Computed values

Compound  Symmetry  Case  Functional  Remark  Result
AlB<sub>2</sub>P<sub>3</sub>  P3m1, trigonal  under an applied pressure of 4 GPa  r²SCAN  -  lattice constant a 3.371 Å; c-axis length 8.546 Å; density 2.794 g/cm^3; avg. NN distance r<sub>NN</sub> 2.013 Å; shortest P–neighbor distance in the first coordination shell 1.952 Å; maximum distance from P to its first-shell neighbors 2.042 Å
NbRh<sub>7</sub>  Fm-3m, cubic  -  PET-MAD-S 1.6 (machine-learned potential)  -  lowest zone-center optical phonon frequency (negative if imaginary) 97.14 cm-1
La2AlSi  Amm2  -  HSE  -  lowest zone-center optical phonon frequency (negative if imaginary) 96.01 cm-1
GaAlN<sub>2</sub>  Cm, monoclinic  +2.25% [100] uniaxial strain  HSE  -  computed minimum direct energy gap 4.136 eV
Bi<sub>12</sub>SnO<sub>20</sub>  I23, cubic  -3.6% [111] uniaxial strain, lateral dimensions fixed  HSE  -  computed minimum direct energy gap 3.996 eV; strain-induced change in total energy 6.548 meV/atom; stress along the uniaxial loading direction (positive for tension) -3.684 GPa
In5As4Sb  I-4m2  +1.6% uniaxial strain along [001]  r²SCAN  -  computed energy band gap 0.00 eV
SrCa2SiCl2  Immm  -  r2SCAN+SOC  -  average volume per atom 28.1 A^3/atom
Hg5S2Se3  R3m  -  PET-OMat-S+D3(BJ) (machine-learned potential)  -  average volume per atom 28.0 A^3/atom
LiTiRhGe  F-43m, cubic  -  LMBJ  doubtful  hole effective mass (harmonic mean over directions) 0.972 m0
NaKAuP  Ama2, orthorhombic  -  r2SCAN+D3(BJ)  doubtful: it includes the strain energy of another functional's geometry  formation energy per atom -0.55 eV atom⁻¹
V<sub>2</sub>In  I4/mmm, tetragonal  -3% biaxial (001) strain at constant perpendicular cell length  PET-MAD-S 1.6 (machine-learned potential)  -  strain-induced change in total energy 30.87 meV/atom; average in-plane stress (σ<sub>xx</sub> + σ<sub>yy</sub>)/2 (tensile > 0) -11.22 GPa
PtAuSn<sub>4</sub>  P4/mmm, tetragonal  -  rVV10  -  formation energy per atom -0.26 eV atom⁻¹
GaAsSSe<sub>3</sub>  P1, triclinic  -  r²SCAN  -  lowest zone-center optical phonon frequency (negative if imaginary) 51.65 cm-1
In<sub>2</sub>MnCuF<sub>6</sub>  Fm-3m, cubic  -  GGA-PBEsol  -  density of states N(E) averaged over approximately E<sub>F</sub> ± 0.2 eV 0.178 states/eV per atom; spin polarisation near the Fermi level 100 %; largest on-site spin moment 3.852 μ_B
Li<sub>2</sub>LaAlTe<sub>4</sub>  P2/m, monoclinic  -  r²SCAN  -  hole effective mass (harmonic mean over directions) 0.458 m0
Fe<sub>6</sub>CoNi<sub>2</sub>Pd<sub>3</sub>  C2/m, monoclinic  -  EAM (force field)  -  v<sub>t</sub> (polycrystal) 2.281 km s⁻¹; elastic Debye temperature θ<sub>D</sub> 329.3 K
SrYPb<sub>4</sub>  I-4m2, tetragonal  -  MS-B86bl  -  computed energy band gap 0.00 eV
Y<sub>3</sub>Cu<sub>2</sub>Ag  P4/mmm, tetragonal  -  r2SCAN+D3(BJ)+SOC  -  formation energy per atom -0.26 eV atom⁻¹
Hf2ZrGa3  Cmmm  +2.25% biaxial strain in the (001) plane  GGA-PBEsol  -  density of states N(E) averaged over approximately E<sub>F</sub> ± 0.2 eV 0.717 states/eV per atom; strain-induced change in total energy 10.24 meV/atom; average in-plane stress (σ<sub>xx</sub> + σ<sub>yy</sub>)/2 (tensile > 0) 3.945 GPa
Fe<sub>3</sub>RuPt<sub>8</sub>  C2/m, monoclinic  -  GGA-PBEsol  not the ground state  formation energy per atom -0.14 eV atom⁻¹
L12 AlCu<sub>3</sub>  -  -  optB88-vdW  -  density of states N(E) averaged over approximately E<sub>F</sub> ± 0.2 eV 0.296 states/eV per atom; mean magnitude of the group velocity on the Fermi surface 10.98 10⁵ m/s
YWN<sub>3</sub>  Ama2, orthorhombic  -  r2SCAN+rVV10  doubtful: it includes the strain energy of another functional's geometry  formation energy per atom -1.24 eV atom⁻¹
Al<sub>3</sub>Ga<sub>5</sub>Si<sub>4</sub>O<sub>20</sub>  P1, triclinic  -  GGA-PBEsol  doubtful: the cell isn't fully relaxed  ε<sub>∞</sub> (isotropic average) 3.109; zero-frequency electronic refractive index (directional average) 1.763
Zr<sub>5</sub>Nb<sub>3</sub>  P4/mmm, tetragonal  -  PET-OMAD-S (machine-learned potential)  -  formation energy per atom 0.08 eV atom⁻¹